First-principles data

Compound, System, Theory, Remark, Result
amorphous SiO2 of low density, "one HF molecule, at one cell's bottleneck, in a ring of 11 Si and 11 O atoms, centred 2.4 Å from the nearest atom of the undisturbed glass, closest contact H to O 1.67 Å", r2SCAN+rVV10, "not checked against measurements; the glass is a bond-switching model; one of the path's saddles is unconfirmed, so the barrier may be too low", "barrier to permeation (highest point of the easiest path through the glass, relative to the free gas) -0.16 eV; barrier to diffusion (highest point of the easiest path through the glass, relative to the lowest site) 0.32 eV; zero-point correction to the barrier to permeation 0.08 eV"
hydrogen-free a-SiOC containing 9 at.% carbon (Si42C10O64 cell), "one Kr atom, one amorphous cell, at its Si9O9 ring bottleneck, nearest atom 2.46 Å from the center in the gas-free matrix, minimum penetrant–matrix distance Kr–O 2.66 Å", r2SCAN on r2SCAN+rVV10 geometries, not checked against measurements; the glass is a bond-switching model, "barrier to permeation (highest point of the easiest path through the glass, relative to the free gas) 1.14 eV; barrier to diffusion (highest point of the easiest path through the glass, relative to the lowest site) 1.23 eV"
HfO2 (amorphous), "one He atom, one amorphous cell, at its Hf4O4 ring bottleneck, nearest atom 1.89 Å from the center in the gas-free matrix, minimum penetrant–matrix distance He–O 2.09 Å", r2SCAN on r2SCAN+rVV10 geometries, "not checked against measurements; a learned potential made the glass; the top is approximate, as no saddle converged", "barrier to permeation (highest point of the easiest path through the glass, relative to the free gas) 1.52 eV; barrier to diffusion (highest point of the easiest path through the glass, relative to the lowest site) 1.38 eV"
hydrogenated amorphous silicon carbonitride (SiCN:H) with 39% H (modelled as Si36N22C28H54), "one CH4 molecule, at one cell's bottleneck, centred 2.11 Å from the nearest atom of the undisturbed glass, closest contact H to H 1.95 Å", rev-vdW-DF2 on r2SCAN+rVV10 geometries, not checked against measurements; the glass is a bond-switching model, "barrier to permeation (highest point of the easiest path through the glass, relative to the free gas) 0.25 eV; barrier to diffusion (highest point of the easiest path through the glass, relative to the lowest site) 0.58 eV"
organosilicate glass (SiCOH) with two methyl groups to three Si (modelled as Si27C18O45H54), "one Ar atom, at one cell's bottleneck, centred 1.77 Å from the nearest atom of the undisturbed glass, closest contact Ar to H 2.46 Å", r2SCAN on r2SCAN+rVV10 geometries, "not checked against measurements; the glass is a bond-switching model; what the saddle joins is unconfirmed; the top is approximate, as no saddle converged", "barrier to permeation (highest point of the easiest path through the glass, relative to the free gas) 0.34 eV; barrier to diffusion (highest point of the easiest path through the glass, relative to the lowest site) 0.36 eV"
amorphous Si2N2O, "one H2 molecule, at one cell's bottleneck, in a ring of 5 Si, 4 N and 1 O atoms, centred 1.87 Å from the nearest atom of the undisturbed glass, closest contact H to N 1.93 Å", rev-vdW-DF2 on r2SCAN+rVV10 geometries, not checked against measurements; a learned potential made the glass, "barrier to permeation (highest point of the easiest path through the glass, relative to the free gas) 1.72 eV; barrier to diffusion (highest point of the easiest path through the glass, relative to the lowest site) 1.83 eV"
amorphous hydrogenated silicon nitride (SiN:H) with 20 atomic percent hydrogen (simulation cell Si44N62H26), "one Ar atom, bottleneck site of one supercell, within a ring formed by 7 Si and 7 N atoms, centred 1.12 Å from the closest atom of the undistorted network, shortest contact Ar···H = 2.01 Å", rev-vdW-DF2 on r2SCAN+rVV10 geometries, not checked against measurements; the glass is a bond-switching model, "barrier to permeation (highest point of the easiest path through the glass, relative to the free gas) 5.17 eV; barrier to diffusion (highest point of the easiest path through the glass, relative to the lowest site) 4.63 eV"
"hydrogenated amorphous silicon carbonitride (a-SiCN:H, 21 at.% H, Si46N32C26H28 cell)", "one H2 molecule, one simulation cell's bottleneck, Si6C4N2 ring, centered 1.34 Å from the closest atom of the pristine glass, closest contact H···H = 1.66 Å", r2SCAN on r2SCAN+rVV10 geometries, "not checked against measurements; the glass is a bond-switching model; for the intact gas, which may also react with the glass", "barrier to permeation (highest point of the easiest path through the glass, relative to the free gas) 1.77 eV; barrier to diffusion (highest point of the easiest path through the glass, relative to the lowest site) 1.83 eV"